[r²SCAN] tetragonal Hf4Fe2PdPtSb4 (space group I-4) (remark: doubtful): orientationally averaged effective hole mass (harmonic average) = 1.258 m0
[HISS] monoclinic ordered Hf0.6Ti0.4S2 (space group C2/m), 2D sheet, 2 layers: calculated E_g (direct) = 1.740 eV
[MACE-MPA-0 (machine-learned potential)] cubic HfTiMoNi (space group F-43m): E_form = -0.24 eV per atom
[PBEsol] tetragonal Ba2PbPdO4 (space group I4/mmm): R at 589 nm = 39.98 %, real part of the complex refractive index at 589 nm = 3.497, imaginary refractive index (589 nm) = 1.755, real part of the complex refractive index at 193 nm = 1.857, imaginary refractive index (193 nm) = 0.934
[r²SCAN] triclinic Ag2Zn2InGaS6 (space group P1): average volume per atom = 21.8 A^3/atom
[r²SCAN] orthorhombic Y6CoCu5 (space group Immm), (0 0 1) slab, 21.6 Å film: mean nearest-neighbor separation = 2.881 Å, slab thickness d between the centres of the outermost atoms = 19.43 Å, minimum distance between any two atoms = 2.777 Å
[HISS] orthorhombic RbAu2PSe4 (space group I222), (0 0 1) slab, 13.1 Å film: E_vac − E_CBM = 3.21 eV
[HSE06] monoclinic Ba2CoB2O6 (space group C2/m), (1 0 0) slab, 12.5 Å film (remark: not the ground state): maximum site-projected spin moment = 2.722 Bohr magnetons
[SevenNet-0 (machine-learned potential)] cubic Au4Sn3 (space group I-43d), Bi replacing Sn, 1 in 12: substitutional energy = -0.18 eV
[rev-vdW-DF2] Mo2GeSi3 (space group P4mm), (110) surface, 9.1 Å film: average DOS within approximately ±0.2 eV of the Fermi level = 0.485 states/eV per atom
[r²SCAN] Zn2GeSiN4 (space group I-4), Sn substituting for Ge, 1 in 4: a-axis lattice constant = 4.524 Å, lattice constant c = 8.625 Å, ⟨d_NN⟩ (dopant site, 4-fold coordination) = 2.031 Å, ΔV/V (per-atom volumes) = 2.294 %
[mBEEF] trigonal HfV3In2C2 (space group P3m1), Mo replacing vanadium (site 3 of 3), 1 in 12: average DOS within approximately ±0.4 eV of the Fermi level = 0.624 states/eV per atom
[optB88-vdW] rhombohedral AuAlS2 (space group R-3m): m_e* = 0.33 m0
[r²SCAN] tetragonal LaGaAl3 (space group I4mm), (1 0 0) slab, 6.4 Å film: average DOS within approximately ±0.2 eV of the Fermi level = 0.272 states/eV per atom
[r²SCAN] triclinic Mn2Fe5 (space group P-1): average DOS within approximately ±0.4 eV of the Fermi level = 0.814 states/eV per atom, spin polarization near the Fermi level = -61.17 %, maximum site-projected spin moment = 3.609 Bohr magnetons
[r²SCAN+SOC] Nb6CrGa2 (space group P31m): average DOS within approximately ±0.4 eV of the Fermi level = 0.784 states/eV per atom